compound	space group	case	method	remark	result
SrScS2	Imma	atomic ordering with C2/m symmetry	PBEsol	-	heat of formation -2.0 eV/atom
CaZnPH	R-3m	-	PBEsol	-	total (electronic + ionic) dielectric constant 15
BaSrFe2O6	P4/mmm	-	r2SCAN	-	net magnetic moment μ 0.8 μB per atom
Ti2P2O9	P21/c	[010] axis strained uniaxially by -1.6%	HSE06	-	distance from Ti to its farthest first-shell neighbor 1.970 Å
In2Ga5As7	R3m	-	PBEsol	-	volume 24 Å³/atom
C2ZnN2S2	C2/m	at 0.5 GPa	HSE06+D3	-	calculated electronic band gap 2.6 eV
Ir3Mg4	R-3m	-	PBEsol	-	density 9.935 g/cm³; average distance from each atom to its closest neighbor 2.609 Å; a-axis length 4.483 Å; cell length c 19.41 Å; d_avg (Mg site to first-shell neighbours) 2.908 Å
Sn3SSeTe	Imm2	-	PBEsol	-	volume 27 Å³/atom
C5H13N3O3	P-1	biaxially strained by -2% in the (001) plane	r2SCAN0	-	calculated lowest direct band-gap energy E_dir 6.828 eV
Zr2CrMnFe2	Cmcm	-	PET-OMat-S (machine-learned potential)	without LO-TO splitting	maximum zone-center phonon frequency (no LO-TO splitting) 295 cm-1
CdScSbS	R3m	-	MACE-MPA-0 (machine-learned potential)	-	Hill-averaged shear modulus GH 7.85 GPa; VRH-averaged elastic modulus E 21.83 GPa; elastic stiffness c11 42.70 GPa; elastic stiffness c12 26.51 GPa; elastic stiffness c13 27.79 GPa; elastic stiffness c33 51.76 GPa
SnWS3Se	R3m	-	SCAN+rVV10	doubtful: it includes the strain energy of another functional's geometry	heat of formation -0.4 eV/atom